Relaxed structures from a DFT study of Sc on Ga's site next to interstitial N in GaN (P63mc)

They can include metastable forms and reference structures, such as a clean host or a free molecule. Learned potentials proposed many of the starting structures, and made any amorphous part.

A periodic cell (Ga149N151Sc, charge -1), relaxed in HSE06:
301
Lattice="15.9242 0 0 -7.9621 13.7908 0 0 0 15.534" pbc="T T T"
Ga 0.014 1.833 0.005
Ga 3.186 1.838 -0.001
Ga 6.367 1.838 -0.001
Ga 9.539 1.833 0.005
Ga 1.6 4.6 0.004
Ga 4.776 4.596 0.002
Ga 7.952 4.6 0.004
Ga -3.186 7.374 0.011
Ga 0.009 7.365 0.008
Ga 3.185 7.354 0.001
Ga 6.368 7.354 0.001
Ga 9.544 7.365 0.008
Ga -4.779 10.118 0
Ga -1.593 10.118 0
Ga 1.592 10.112 0
Ga 7.961 10.112 0
Ga -3.186 12.872 -0.001
Ga 3.181 12.857 0
Ga 6.372 12.857 0
N 0.015 1.837 1.946
N 9.538 1.837 1.946
N 12.739 1.832 1.932
N -1.585 4.604 1.947
N 11.137 4.604 1.947
N 3.183 12.852 1.944
N 6.37 12.852 1.944
N 3.186 1.839 1.953
N 6.366 1.839 1.953
N 1.603 4.603 1.952
N 4.776 4.596 1.955
N 7.95 4.603 1.952
N -3.186 7.37 1.953
N 0.011 7.363 1.954
N 3.186 7.354 1.954
N 6.367 7.354 1.954
N 9.542 7.363 1.954
N -4.779 10.116 1.953
N -1.592 10.116 1.953
N 1.593 10.11 1.952
N 4.776 10.106 1.95
N 7.96 10.11 1.952
N -6.369 12.87 1.951
N -3.186 12.872 1.953
N -0.002 12.87 1.951
Ga 11.135 0.908 2.544
Ga 14.342 0.908 2.544
Ga 1.596 0.917 2.592
Ga 4.776 0.92 2.59
Ga 7.957 0.917 2.592
Ga 0.009 3.676 2.566
Ga 3.186 3.677 2.593
Ga 6.367 3.677 2.593
Ga 9.544 3.676 2.566
Ga 12.739 3.677 2.552
Ga -1.59 6.448 2.567
Ga 1.595 6.436 2.594
Ga 4.776 6.434 2.591
Ga 7.958 6.436 2.594
Ga 11.143 6.448 2.567
Ga -3.186 9.202 2.594
Ga 0 9.197 2.592
Ga 3.184 9.192 2.59
Ga 6.368 9.192 2.59
Ga 9.552 9.197 2.592
Ga 1.59 11.948 2.589
Ga 4.776 11.945 2.586
Ga 7.963 11.948 2.589
Ga -4.778 11.954 2.59
Ga -1.593 11.954 2.59
N 1.597 0.917 4.541
N 4.776 0.92 4.542
N 7.956 0.917 4.541
N 11.115 0.895 4.48
N 14.362 0.895 4.48
N 0.016 3.671 4.509
N 3.185 3.677 4.545
N 6.368 3.677 4.545
N 9.537 3.671 4.509
N 12.739 3.675 4.507
N 1.592 6.433 4.545
N 4.776 6.433 4.544
N 7.961 6.433 4.545
N -1.592 6.461 4.51
N 11.145 6.461 4.51
N -3.186 9.202 4.544
N -0.001 9.197 4.542
N 3.184 9.19 4.541
N 6.369 9.19 4.541
N 9.554 9.197 4.542
N 1.585 11.945 4.537
N 4.776 11.945 4.533
N 7.968 11.945 4.537
N -4.777 11.954 4.542
N -1.594 11.954 4.542
Ga 12.739 1.78 5.048
Ga -1.567 4.616 5.095
Ga 11.12 4.616 5.095
Ga -0.005 1.839 5.162
Ga 3.184 1.838 5.181
Ga 6.369 1.838 5.181
Ga 9.558 1.839 5.162
Ga 1.589 4.592 5.184
Ga 4.776 4.595 5.182
Ga 7.964 4.592 5.184
Ga -3.186 7.359 5.168
Ga -0.001 7.358 5.176
Ga 3.183 7.352 5.181
Ga 6.369 7.352 5.181
Ga 9.554 7.358 5.176
Ga -4.779 10.116 5.18
Ga -1.593 10.116 5.18
Ga 1.592 10.111 5.179
Ga 4.776 10.111 5.179
Ga 7.961 10.111 5.179
Ga -6.372 12.872 5.18
Ga -3.186 12.873 5.179
Ga 0.001 12.872 5.18
Ga 3.181 12.866 5.169
Ga 6.372 12.866 5.169
N 12.739 1.724 6.935
N -1.559 4.639 7.023
N 11.112 4.639 7.023
N -0.004 1.849 7.112
N 3.183 1.838 7.131
N 6.37 1.838 7.131
N 9.557 1.849 7.112
N 1.581 4.59 7.137
N 4.776 4.592 7.134
N 7.972 4.59 7.137
N 3.183 7.348 7.132
N 6.37 7.348 7.132
N -3.186 7.36 7.124
N 0.001 7.36 7.126
N 9.552 7.359 7.126
N -4.778 10.116 7.132
N -1.593 10.116 7.132
N 1.591 10.106 7.128
N 4.776 10.103 7.13
N 7.962 10.106 7.128
N -6.372 12.873 7.131
N -3.186 12.873 7.131
N 0.001 12.873 7.131
N 3.179 12.853 7.113
N 6.374 12.853 7.113
Ga 12.739 3.641 7.381
Ga 11.159 0.928 7.748
Ga 14.318 0.928 7.748
Ga 1.58 0.926 7.765
Ga 4.776 0.921 7.767
Ga 7.973 0.926 7.765
Ga -0.046 3.681 7.769
Ga 3.176 3.676 7.766
Ga 6.377 3.676 7.766
Ga 9.599 3.681 7.769
Ga -1.595 6.43 7.754
Ga 1.586 6.43 7.766
Ga 4.776 6.431 7.767
Ga 7.967 6.43 7.766
Ga 11.147 6.43 7.754
Ga -3.186 9.194 7.768
Ga -0.001 9.193 7.764
Ga 3.183 9.189 7.766
Ga 6.37 9.189 7.766
Ga 9.554 9.193 7.764
Ga 1.595 11.948 7.764
Ga 7.957 11.948 7.764
Ga -4.78 11.956 7.767
Ga -1.592 11.956 7.767
Ga 4.776 11.953 7.758
N 12.739 3.123 9.079
N 11.012 0.791 9.674
N 14.465 0.791 9.674
N 1.615 0.92 9.718
N 4.776 0.919 9.719
N 7.937 0.92 9.718
N -0.015 3.686 9.731
N 3.185 3.677 9.72
N 6.368 3.677 9.72
N 9.568 3.686 9.731
N 1.592 6.433 9.722
N 4.776 6.43 9.72
N 7.961 6.433 9.722
N -1.573 6.47 9.711
N 11.126 6.47 9.711
N -3.186 9.195 9.721
N -0.005 9.195 9.716
N 3.182 9.181 9.719
N 6.371 9.181 9.719
N 9.558 9.195 9.716
N 1.562 11.906 9.715
N 4.776 11.929 9.718
N 7.991 11.906 9.715
N -4.773 11.952 9.719
N -1.598 11.952 9.719
Ga 0.006 1.824 10.344
Ga 9.547 1.824 10.344
N 12.739 3.886 10.272
Ga -6.37 12.87 10.347
Ga -0.002 12.87 10.347
Sc 12.739 1.744 10.375
Ga 3.19 1.838 10.355
Ga 6.363 1.838 10.355
Ga 1.591 4.59 10.355
Ga 4.776 4.594 10.354
Ga 7.962 4.59 10.355
Ga 3.185 7.346 10.355
Ga 6.368 7.346 10.355
Ga -3.186 7.35 10.355
Ga 0.007 7.371 10.355
Ga 9.545 7.371 10.355
Ga -4.777 10.114 10.353
Ga -1.594 10.114 10.353
Ga 1.585 10.093 10.356
Ga 4.776 10.098 10.352
Ga 7.968 10.093 10.356
Ga 3.149 12.814 10.351
Ga 6.404 12.814 10.351
Ga -3.186 12.873 10.353
Ga -1.517 4.685 10.475
Ga 11.07 4.685 10.475
N 0 1.84 12.313
N 3.188 1.839 12.309
N 6.365 1.839 12.309
N 9.553 1.84 12.313
N 1.602 4.596 12.312
N 4.776 4.596 12.308
N 7.951 4.596 12.312
N -3.186 7.359 12.317
N 0.006 7.368 12.312
N 3.186 7.352 12.309
N 6.367 7.352 12.309
N 9.546 7.368 12.312
N -4.78 10.117 12.308
N -1.592 10.117 12.308
N 1.594 10.108 12.31
N 4.776 10.104 12.307
N 7.959 10.108 12.31
N -6.37 12.87 12.304
N -3.186 12.873 12.308
N -0.001 12.87 12.304
N 3.179 12.857 12.314
N 6.373 12.857 12.314
N -1.54 4.642 12.423
N 11.093 4.642 12.423
N 12.739 1.818 12.512
Ga 1.592 0.919 12.938
Ga 4.776 0.919 12.945
Ga 7.961 0.919 12.938
Ga 3.188 3.677 12.944
Ga 6.365 3.677 12.944
Ga 12.739 3.688 12.921
Ga 1.592 6.435 12.944
Ga 4.776 6.433 12.945
Ga 7.961 6.435 12.944
Ga -3.186 9.2 12.941
Ga 0.002 9.2 12.947
Ga 3.185 9.19 12.944
Ga 6.368 9.19 12.944
Ga 9.551 9.2 12.947
Ga 1.589 11.946 12.943
Ga 4.776 11.946 12.94
Ga 7.964 11.946 12.943
Ga -4.779 11.955 12.941
Ga -1.593 11.955 12.941
Ga 11.136 0.906 12.985
Ga 14.342 0.906 12.985
Ga 0.019 3.673 12.977
Ga 9.534 3.673 12.977
Ga -1.584 6.468 12.988
Ga 11.137 6.468 12.988
N 1.602 0.915 14.893
N 4.776 0.919 14.898
N 7.951 0.915 14.893
N 11.124 0.904 14.934
N 14.353 0.904 14.934
N 0.014 3.673 14.924
N 3.188 3.677 14.898
N 6.365 3.677 14.898
N 9.539 3.673 14.924
N 12.739 3.699 14.915
N 1.594 6.437 14.898
N 4.776 6.434 14.899
N 7.959 6.437 14.898
N -1.59 6.461 14.931
N 11.143 6.461 14.931
N -3.186 9.206 14.896
N 0 9.2 14.9
N 3.184 9.191 14.898
N 6.369 9.191 14.898
N 9.553 9.2 14.9
N 1.585 11.946 14.896
N 4.776 11.945 14.894
N 7.968 11.946 14.896
N -4.777 11.954 14.896
N -1.595 11.954 14.896
Ga 12.739 1.846 15.497
Ga -1.592 4.603 15.525
Ga 11.145 4.603 15.525
Ga 4.776 10.11 15.532
Ga -6.369 12.871 15.532
Ga -0.002 12.871 15.532

A periodic cell (Ga149N151Sc, charge +1, net moment 2 μB), relaxed in DD-r2SCAN (18.4% exact exchange):
301
Lattice="15.8551 0 0 -7.9275 13.7309 0 0 0 15.4707" pbc="T T T"
Ga 11.084 4.585 -0.001
N 0.51 1.536 1.565
N 3.278 1.822 1.939
N 6.374 1.84 1.939
N 9.48 1.844 1.941
N 12.571 1.849 1.947
N 4.745 4.577 1.945
N 7.915 4.587 1.942
N 11.072 4.592 1.945
N -1.658 4.665 1.947
N -3.199 7.345 1.941
N -0.002 7.325 1.947
N 3.176 7.327 1.944
N 6.336 7.326 1.943
N 9.498 7.329 1.942
N -4.749 10.037 1.939
N -1.581 10.063 1.943
N 1.589 10.067 1.943
N 4.755 10.063 1.944
N 7.922 10.079 1.945
N -6.281 12.727 1.939
N -3.151 12.804 1.943
N 0.007 12.815 1.943
N 3.168 12.816 1.947
N 1.575 4.579 1.953
N 6.335 12.823 1.953
N -0.484 2.11 2.062
Ga 1.888 0.74 2.639
Ga 4.84 0.901 2.585
Ga 7.928 0.911 2.584
Ga 11.02 0.913 2.589
Ga 3.172 3.652 2.586
Ga 6.339 3.667 2.577
Ga 9.493 3.671 2.579
Ga 12.645 3.684 2.587
Ga 1.597 6.435 2.583
Ga 4.757 6.408 2.579
Ga 7.919 6.412 2.579
Ga 11.08 6.42 2.579
Ga -1.623 6.477 2.589
Ga -3.167 9.155 2.584
Ga 0.005 9.158 2.578
Ga 3.171 9.154 2.582
Ga 6.342 9.153 2.579
Ga 9.507 9.154 2.577
Ga -4.703 11.834 2.585
Ga -1.567 11.889 2.577
Ga 1.584 11.893 2.578
Ga 4.738 11.876 2.583
Ga 7.937 11.903 2.586
Ga 14 0.838 2.667
Ga -0.068 3.933 2.667
N 1.594 0.91 4.515
N 4.762 0.911 4.528
N 7.925 0.912 4.526
N 11.085 0.916 4.532
N 3.164 3.659 4.529
N 6.338 3.661 4.521
N 9.505 3.663 4.524
N 12.677 3.666 4.533
N -1.593 6.419 4.532
N 1.584 6.41 4.526
N 4.754 6.408 4.522
N 7.923 6.41 4.523
N 11.093 6.413 4.524
N -3.17 9.157 4.526
N 0.001 9.155 4.522
N 3.17 9.154 4.524
N 6.34 9.156 4.522
N 9.511 9.157 4.521
N -4.751 11.897 4.528
N -1.58 11.897 4.521
N 1.585 11.898 4.522
N 4.754 11.9 4.526
N 7.926 11.907 4.529
N 14.237 0.908 4.557
N -0.011 3.693 4.557
Ga -0.009 1.836 5.135
Ga 3.186 1.836 5.176
Ga 6.347 1.834 5.163
Ga 9.501 1.836 5.166
Ga 12.652 1.845 5.192
Ga -1.614 4.597 5.192
Ga 1.596 4.59 5.184
Ga 4.758 4.58 5.156
Ga 7.921 4.581 5.158
Ga 11.083 4.586 5.16
Ga -3.182 7.331 5.166
Ga -0.002 7.33 5.163
Ga 3.173 7.327 5.16
Ga 6.339 7.325 5.158
Ga 9.506 7.326 5.158
Ga -4.757 10.063 5.163
Ga -1.583 10.069 5.16
Ga 1.585 10.069 5.16
Ga 4.754 10.066 5.16
Ga 7.925 10.066 5.156
Ga -6.339 12.799 5.176
Ga -3.161 12.809 5.161
Ga 0.002 12.813 5.16
Ga 3.164 12.813 5.163
Ga 6.336 12.799 5.184
N -0.001 1.831 7.085
N 3.168 1.829 7.111
N 6.342 1.833 7.102
N 9.51 1.834 7.106
N 12.68 1.833 7.124
N -1.59 4.579 7.124
N 1.582 4.577 7.118
N 4.756 4.579 7.098
N 7.924 4.579 7.1
N 11.092 4.581 7.101
N -3.176 7.324 7.106
N -0.001 7.324 7.103
N 3.17 7.323 7.102
N 6.339 7.325 7.101
N 9.509 7.325 7.1
N -4.759 10.067 7.102
N -1.585 10.068 7.102
N 1.585 10.069 7.102
N 4.755 10.07 7.102
N 7.926 10.069 7.098
N -6.342 12.819 7.111
N -3.167 12.813 7.099
N 0.001 12.815 7.102
N 3.169 12.816 7.103
N 6.34 12.818 7.118
Ga 1.579 0.919 7.746
Ga 4.763 0.911 7.732
Ga 7.926 0.914 7.737
Ga 11.088 0.912 7.741
Ga 14.273 0.92 7.748
Ga -0.003 3.656 7.748
Ga 3.176 3.666 7.736
Ga 6.341 3.664 7.736
Ga 9.507 3.665 7.738
Ga 12.671 3.669 7.745
Ga -1.588 6.418 7.741
Ga 1.584 6.415 7.739
Ga 4.756 6.409 7.736
Ga 7.924 6.41 7.735
Ga 11.092 6.411 7.738
Ga -3.171 9.155 7.737
Ga 0 9.156 7.738
Ga 3.17 9.154 7.736
Ga 6.34 9.153 7.736
Ga 9.51 9.153 7.736
Ga -4.749 11.896 7.732
Ga -1.582 11.898 7.736
Ga 1.584 11.898 7.738
Ga 4.749 11.897 7.739
Ga 7.926 11.893 7.736
N 1.578 0.919 9.702
N 4.765 0.911 9.67
N 7.928 0.914 9.677
N 11.093 0.912 9.68
N 14.277 0.921 9.705
N -0.002 3.651 9.705
N 3.176 3.667 9.672
N 6.341 3.663 9.678
N 9.51 3.663 9.68
N 12.675 3.667 9.681
N -1.586 6.414 9.68
N 1.585 6.413 9.679
N 4.756 6.408 9.679
N 7.925 6.409 9.679
N 11.095 6.409 9.68
N -3.169 9.154 9.677
N 0.001 9.154 9.68
N 3.17 9.154 9.679
N 6.341 9.154 9.679
N 9.511 9.154 9.678
N -4.749 11.895 9.67
N -1.582 11.898 9.678
N 1.586 11.899 9.68
N 4.751 11.898 9.679
N 7.925 11.893 9.672
Ga 3.19 1.838 10.289
Ga 6.347 1.832 10.308
Ga 9.508 1.833 10.311
Ga 12.669 1.837 10.302
Ga -1.599 4.586 10.302
Ga 1.596 4.585 10.3
Ga 4.761 4.581 10.314
Ga 7.925 4.579 10.313
Ga 11.09 4.582 10.317
Ga -3.176 7.326 10.311
Ga 0 7.327 10.315
Ga 3.173 7.326 10.313
Ga 6.341 7.323 10.313
Ga 9.509 7.324 10.313
Ga -4.756 10.064 10.308
Ga -1.584 10.068 10.312
Ga 1.586 10.069 10.313
Ga 4.755 10.066 10.313
Ga 7.926 10.064 10.314
Ga -6.338 12.795 10.289
Ga -3.166 12.812 10.309
Ga 0.001 12.814 10.312
Ga 3.168 12.813 10.315
Ga 6.34 12.802 10.3
Ga 0.001 1.83 10.364
N 3.213 1.843 12.223
N 6.354 1.835 12.25
N 12.656 1.842 12.241
N -1.609 4.595 12.241
N 1.606 4.594 12.241
N -4.754 10.057 12.25
N -6.332 12.773 12.223
N 6.338 12.789 12.241
N 9.507 1.836 12.253
N 4.759 4.579 12.259
N 7.925 4.58 12.256
N 11.092 4.581 12.261
N -3.179 7.326 12.253
N 0.001 7.323 12.26
N 3.176 7.326 12.256
N 6.341 7.323 12.257
N 9.509 7.323 12.256
N -1.583 10.067 12.255
N 1.587 10.068 12.257
N 4.756 10.063 12.256
N 7.926 10.066 12.259
N -3.166 12.812 12.252
N 0.003 12.814 12.255
N 3.172 12.815 12.26
N 0.006 1.827 12.393
Ga 1.69 0.855 12.814
Ga 14.185 0.869 12.848
Ga -0.003 3.757 12.848
Ga 4.784 0.911 12.884
Ga 7.93 0.913 12.886
Ga 11.077 0.914 12.89
Ga 3.178 3.663 12.887
Ga 6.344 3.662 12.889
Ga 9.506 3.664 12.891
Ga 12.673 3.668 12.891
Ga -1.595 6.427 12.89
Ga 1.594 6.423 12.893
Ga 4.759 6.409 12.891
Ga 7.925 6.409 12.89
Ga 11.093 6.412 12.891
Ga -3.168 9.153 12.886
Ga 0.002 9.156 12.891
Ga 3.171 9.154 12.89
Ga 6.341 9.151 12.891
Ga 9.513 9.151 12.889
Ga -4.739 11.878 12.884
Ga -1.579 11.896 12.888
Ga 1.584 11.897 12.891
Ga 4.747 11.885 12.893
Ga 7.93 11.893 12.887
N 1.784 0.8 14.727
N 14.122 0.841 14.792
N 4.811 0.904 14.826
N 7.932 0.909 14.828
N 11.059 0.912 14.832
N 3.165 3.653 14.84
N 6.341 3.663 14.835
N 9.505 3.665 14.836
N 12.677 3.665 14.842
N -0.01 3.826 14.792
N -1.603 6.443 14.832
N 1.599 6.433 14.839
N 4.757 6.407 14.837
N 7.924 6.41 14.834
N 11.091 6.413 14.836
N -3.164 9.152 14.828
N 0.004 9.156 14.835
N 3.171 9.154 14.834
N 6.343 9.154 14.837
N 9.511 9.154 14.835
N -4.72 11.858 14.826
N -1.572 11.892 14.832
N 1.586 11.895 14.835
N 4.741 11.876 14.839
N 7.931 11.909 14.84
Sc 0.038 1.808 14.981
Ga 3.236 1.811 15.455
Ga 6.367 1.833 15.465
Ga 9.494 1.836 15.467
Ga 12.626 1.831 15.468
Ga -1.615 4.627 15.468
Ga 1.596 4.612 15.469
Ga 4.757 4.577 15.469
Ga 7.922 4.583 15.469
Ga -3.185 7.337 15.467
Ga -0.002 7.33 15.467
Ga 3.18 7.333 15.469
Ga 6.342 7.323 15.469
Ga 9.504 7.325 15.469
Ga -4.746 10.046 15.465
Ga -1.581 10.065 15.466
Ga 1.587 10.068 15.467
Ga 4.752 10.056 15.469
Ga 7.927 10.068 15.469
Ga -6.292 12.769 15.455
Ga -3.153 12.805 15.461
Ga 0.005 12.813 15.466
Ga 3.164 12.813 15.467
Ga 6.317 12.788 15.469

A periodic cell (Ga149N151Sc, net moment 1 μB), relaxed in DD-r2SCAN (18.4% exact exchange):
301
Lattice="15.8551 0 0 -7.9275 13.7309 0 0 0 15.4707" pbc="T T T"
Ga 3.196 1.802 0.002
Ga 12.64 1.826 0
Ga 4.749 4.573 0
Ga 7.919 4.582 -0.002
Ga 3.178 7.334 -0.001
Ga 6.339 7.323 -0.001
Ga 4.752 10.06 -0.001
Ga 7.926 10.075 0
N 0.667 1.672 1.652
N -0.573 2.132 1.832
N 6.386 1.839 1.941
N 9.482 1.843 1.941
N 12.557 1.85 1.945
N 4.743 4.577 1.946
N 7.912 4.588 1.943
N 11.065 4.596 1.941
N -1.674 4.685 1.94
N -0.003 7.328 1.944
N 3.171 7.325 1.945
N 6.334 7.328 1.944
N 9.496 7.332 1.943
N -3.202 7.352 1.941
N -4.75 10.043 1.941
N -1.58 10.062 1.943
N 1.59 10.067 1.942
N 4.756 10.07 1.946
N 7.922 10.083 1.947
N -6.281 12.743 1.95
N -3.144 12.799 1.947
N 0.01 12.813 1.944
N 3.168 12.815 1.945
N 3.313 1.811 1.954
N 1.562 4.574 1.951
N 6.341 12.838 1.951
Ga 4.852 0.898 2.589
Ga 7.935 0.911 2.584
Ga 11.029 0.913 2.586
Ga 14.069 0.902 2.632
Ga 3.163 3.638 2.575
Ga 6.335 3.664 2.576
Ga 9.492 3.67 2.576
Ga 12.644 3.682 2.571
Ga -0.1 3.848 2.614
Ga 1.587 6.418 2.577
Ga 4.753 6.406 2.576
Ga 7.918 6.413 2.577
Ga 11.081 6.422 2.576
Ga -1.622 6.476 2.586
Ga -3.169 9.159 2.583
Ga 0.007 9.156 2.576
Ga 3.172 9.154 2.579
Ga 6.342 9.157 2.577
Ga 9.506 9.159 2.576
Ga -4.709 11.846 2.584
Ga -1.565 11.887 2.578
Ga 1.589 11.893 2.577
Ga 4.751 11.894 2.578
Ga 7.939 11.917 2.582
Ga 1.878 0.765 2.687
N 4.775 0.906 4.536
N 7.931 0.911 4.528
N 11.087 0.913 4.532
N 14.25 0.908 4.545
N -0.009 3.673 4.526
N 3.167 3.654 4.525
N 6.339 3.66 4.522
N 9.505 3.663 4.522
N 12.676 3.665 4.522
N -1.591 6.418 4.531
N 1.584 6.407 4.523
N 4.754 6.407 4.522
N 7.923 6.41 4.523
N 11.093 6.413 4.522
N -3.168 9.155 4.527
N 0.003 9.153 4.522
N 3.171 9.153 4.523
N 6.341 9.154 4.522
N 9.512 9.156 4.522
N -4.744 11.892 4.531
N -1.576 11.894 4.524
N 1.588 11.896 4.522
N 4.756 11.899 4.523
N 7.931 11.905 4.529
N 1.617 0.895 4.57
Ga 0 1.828 5.131
Ga 3.201 1.834 5.186
Ga 6.353 1.832 5.166
Ga 9.507 1.835 5.164
Ga 12.664 1.84 5.173
Ga -1.604 4.587 5.168
Ga 1.589 4.578 5.16
Ga 4.755 4.577 5.152
Ga 7.922 4.58 5.156
Ga 11.087 4.583 5.154
Ga -3.179 7.328 5.163
Ga 0 7.326 5.158
Ga 3.171 7.323 5.156
Ga 6.338 7.324 5.156
Ga 9.507 7.326 5.157
Ga -4.754 10.061 5.163
Ga -1.581 10.066 5.16
Ga 1.587 10.068 5.158
Ga 4.755 10.067 5.157
Ga 7.926 10.067 5.154
Ga -6.333 12.789 5.187
Ga -3.158 12.807 5.164
Ga 0.005 12.812 5.16
Ga 3.169 12.813 5.159
Ga 6.34 12.806 5.17
N 0.002 1.83 7.083
N 3.178 1.83 7.118
N 6.346 1.833 7.106
N 9.511 1.834 7.105
N 12.681 1.833 7.11
N -1.589 4.578 7.106
N 1.583 4.575 7.102
N 4.757 4.578 7.096
N 7.924 4.579 7.101
N 11.092 4.58 7.097
N -3.176 7.323 7.104
N 0 7.324 7.1
N 3.17 7.323 7.099
N 6.339 7.324 7.1
N 9.509 7.324 7.1
N -4.757 10.065 7.104
N -1.584 10.067 7.103
N 1.586 10.068 7.101
N 4.756 10.068 7.1
N 7.926 10.066 7.098
N -6.339 12.809 7.12
N -3.166 12.811 7.105
N 0.002 12.814 7.104
N 3.17 12.814 7.101
N 6.341 12.815 7.109
Ga 1.583 0.917 7.737
Ga 4.766 0.91 7.739
Ga 7.929 0.914 7.739
Ga 11.093 0.913 7.736
Ga 14.273 0.918 7.735
Ga -0.002 3.656 7.735
Ga 3.175 3.666 7.733
Ga 6.341 3.664 7.737
Ga 9.509 3.665 7.736
Ga 12.675 3.666 7.733
Ga -1.587 6.413 7.733
Ga 1.584 6.41 7.732
Ga 4.755 6.408 7.734
Ga 7.924 6.409 7.735
Ga 11.093 6.409 7.736
Ga -3.17 9.153 7.738
Ga 0.001 9.154 7.737
Ga 3.171 9.153 7.735
Ga 6.34 9.153 7.735
Ga 9.51 9.153 7.737
Ga -4.748 11.894 7.74
Ga -1.581 11.897 7.739
Ga 1.586 11.898 7.737
Ga 4.753 11.898 7.735
Ga 7.925 11.892 7.737
N 1.58 0.918 9.686
N 4.764 0.911 9.676
N 7.927 0.914 9.68
N 11.093 0.913 9.675
N 14.272 0.919 9.685
N -0.002 3.659 9.684
N 3.175 3.666 9.669
N 6.34 3.663 9.679
N 9.509 3.664 9.679
N 12.675 3.666 9.67
N -1.587 6.415 9.673
N 1.585 6.413 9.672
N 4.755 6.408 9.678
N 7.925 6.409 9.679
N 11.094 6.409 9.678
N -3.171 9.155 9.679
N 0.001 9.154 9.679
N 3.17 9.154 9.677
N 6.341 9.153 9.678
N 9.511 9.154 9.679
N -4.749 11.896 9.676
N -1.583 11.898 9.68
N 1.586 11.899 9.68
N 4.751 11.898 9.675
N 7.925 11.893 9.672
Ga -0.002 1.832 10.339
Ga 3.181 1.835 10.295
Ga 6.344 1.832 10.313
Ga 9.51 1.833 10.312
Ga 12.674 1.836 10.299
Ga -1.597 4.584 10.296
Ga 1.593 4.583 10.298
Ga 4.756 4.579 10.316
Ga 7.924 4.579 10.314
Ga 11.092 4.58 10.314
Ga -3.175 7.325 10.31
Ga 0 7.324 10.312
Ga 3.171 7.324 10.312
Ga 6.339 7.324 10.314
Ga 9.509 7.324 10.314
Ga -4.757 10.067 10.313
Ga -1.585 10.069 10.314
Ga 1.586 10.069 10.314
Ga 4.755 10.068 10.313
Ga 7.925 10.067 10.317
Ga -6.341 12.803 10.295
Ga -3.168 12.814 10.315
Ga 0.001 12.815 10.314
Ga 3.17 12.815 10.314
Ga 6.34 12.807 10.3
N 3.196 1.841 12.226
N 12.66 1.841 12.234
N -1.61 4.595 12.231
N 1.604 4.593 12.233
N -6.339 12.787 12.225
N 6.339 12.794 12.235
N -0.003 1.835 12.315
N 6.347 1.834 12.254
N 9.506 1.835 12.252
N 4.755 4.578 12.26
N 7.923 4.58 12.257
N 11.091 4.581 12.257
N -3.18 7.328 12.251
N 0 7.324 12.256
N 3.173 7.327 12.254
N 6.339 7.324 12.257
N 9.508 7.325 12.257
N -4.758 10.064 12.254
N -1.585 10.069 12.256
N 1.586 10.069 12.257
N 4.755 10.066 12.255
N 7.925 10.068 12.26
N -3.169 12.814 12.256
N 0.001 12.815 12.256
N 3.171 12.816 12.257
Ga 1.64 0.882 12.84
Ga -0.004 3.729 12.844
Ga 4.766 0.915 12.891
Ga 7.927 0.915 12.889
Ga 11.086 0.917 12.89
Ga 14.215 0.887 12.854
Ga 3.17 3.658 12.891
Ga 6.34 3.662 12.892
Ga 9.507 3.664 12.89
Ga 12.677 3.665 12.887
Ga -1.595 6.421 12.888
Ga 1.589 6.416 12.892
Ga 4.755 6.408 12.892
Ga 7.924 6.409 12.891
Ga 11.093 6.412 12.89
Ga -3.172 9.156 12.888
Ga 0 9.155 12.891
Ga 3.171 9.154 12.89
Ga 6.34 9.153 12.893
Ga 9.511 9.155 12.892
Ga -4.752 11.892 12.89
Ga -1.583 11.899 12.892
Ga 1.585 11.9 12.892
Ga 4.752 11.893 12.892
Ga 7.929 11.901 12.89
N 1.736 0.824 14.731
N 14.115 0.833 14.767
N 4.795 0.909 14.831
N 7.927 0.911 14.829
N 11.057 0.914 14.829
N 3.162 3.652 14.843
N 6.338 3.663 14.837
N 9.502 3.666 14.835
N 12.675 3.666 14.836
N -0.011 3.86 14.757
N 1.599 6.44 14.837
N 4.756 6.406 14.838
N 7.922 6.41 14.834
N 11.089 6.414 14.835
N -1.608 6.452 14.827
N -3.17 9.16 14.829
N 0.002 9.159 14.834
N 3.171 9.155 14.834
N 6.342 9.154 14.838
N 9.509 9.155 14.837
N -4.731 11.871 14.831
N -1.576 11.895 14.834
N 1.584 11.897 14.835
N 4.738 11.875 14.837
N 7.93 11.908 14.842
Sc -0.016 1.871 15.241
Ga 6.355 1.831 15.467
Ga 9.495 1.835 15.467
Ga -1.613 4.628 15.464
Ga 1.59 4.612 15.466
Ga 11.086 4.584 15.467
Ga -3.187 7.341 15.467
Ga -0.005 7.33 15.464
Ga 9.503 7.326 15.469
Ga -4.752 10.059 15.467
Ga -1.584 10.068 15.466
Ga 1.586 10.07 15.466
Ga -6.306 12.802 15.462
Ga -3.16 12.811 15.464
Ga 0.003 12.815 15.467
Ga 3.165 12.817 15.465
Ga 6.316 12.798 15.463
